Compound & Space group & System & Method & Remark & Substitution energy [eV] \\
\hline
NiPt & C2/m & Co substituting for Ni (next to 4 Ni and 8 Pt), 1 in 16 & HSE06 & doubtful: it includes the strain energy of another functional's geometry & -1.19 \\